First-principles data

Within BEEF-vdW on rev-vdW-DF2 geometries, an ordered monolayer of the thiol C12H26S (R-SH → RS* + H*, R = dodecyl, H* on a surface anion) on adsorbate-free monoclinic HfO₂(001) surface (surface density 2.53 molecules per nm², 2 in each cell) (remark: not checked against measurements; includes a rearrangement of the surface) is found to have a reaction energy per molecule relative to the uncoated surface and gas-phase molecules (negative = favorable) of -1.87 eV.